- SrGaSi (Pmmm, #47): optPBE-vdW formation enthalpy -0.48 eV per atom
- HfTaSi (Ima2, #46): DFT (LDA) (remark: doubtful: it includes the strain energy of another functional's geometry) formation enthalpy -0.67 eV per atom
- TiHfS$_4$ (P-6m2, #187): HSE06+D3(BJ) formation enthalpy -1.51 eV per atom
- PbGeSi$_2$O$_8$ (Immm, #71): DFT (LDA) formation enthalpy -2.17 eV per atom
- NaCa$_2$AgBr$_6$ (R3, #146): DFT (LDA) formation enthalpy -1.86 eV per atom
- LuLi$_5$F$_8$ (I-4m2, #119): r²SCAN+SOC formation enthalpy -3.47 eV per atom
- Mg$_3$Sc$_6$HfTi$_2$ (Cmmm, #65): hybrid DFT (HSE06) formation enthalpy 0.00 eV per atom
- Mo$_2$Sn$_2$PtS$_{10}$ (P-3m1, #164): rVV10 formation enthalpy -0.50 eV per atom
- NaH2N (C2): WC formation enthalpy -0.49 eV per atom [expt.: NaH2N (Fddd): formation enthalpy -123.8 kJ/mol (298.15 K)]
- RbCu$_3$SSe (P3m1, #156): mBEEF formation enthalpy -0.59 eV per atom
- Pd2Si3 (P63/mmc): OFR2 formation enthalpy -0.29 eV per atom
- La$_2$YC$_3$O$_9$F$_3$ (Amm2, #38): SevenNet-0 (machine-learned potential) formation enthalpy -2.73 eV per atom
- Mg$_2$SiTe$_3$Se (Cm, #8): DFT (r2SCAN) formation enthalpy -0.72 eV per atom
- TaZr$_2$ (I4/mmm, #139): DFT (LDA) (remark: doubtful: it includes the strain energy of another functional's geometry) formation enthalpy 0.22 eV per atom
- BaSrAg$_2$PAs (Imm2, #44): DFT (PBEsol) formation enthalpy -0.78 eV per atom
- W$_2$TiSiC$_4$ (P3m1, #156): hybrid DFT (HSE06) formation enthalpy 0.23 eV per atom
- Rb$_2$KIrO$_6$ (Fm-3m, #225): hybrid DFT (HSE06) formation enthalpy -0.77 eV per atom
- CaAl2C2 (P-3m1): PET-MAD-S 1.6 (machine-learned potential) formation enthalpy -0.38 eV per atom
- MgPtRhIn (F-43m): DFT (PBEsol) formation enthalpy -0.59 eV per atom
- Sr2AlBiO6 (I4/m): DFT (r2SCAN) formation enthalpy -2.49 eV per atom
- ZrSn$_3$Se$_8$ (R-3m, #166): HSE06+D3(BJ) formation enthalpy -0.66 eV per atom
- Ga$_7$NP$_3$Sb$_3$ (R3m, #160): DFT (LDA) (remark: doubtful: it includes the strain energy of another functional's geometry) formation enthalpy -0.12 eV per atom
- MgHf$_4$InN$_2$ (P-6m2, #187): PET-MAD-S 1.6 (machine-learned potential) formation enthalpy -1.04 eV per atom
- Au$_2$Ni$_3$AgIn$_2$ (C222, #21): SevenNet-l3i5 (machine-learned potential) formation enthalpy -0.04 eV per atom